Zr3RhN in Cmcm by PET-MAD-S 1.6 (machine-learned potential) -> lowest optical phonon frequency at Γ (imaginary shown as negative) 72.99 1/cm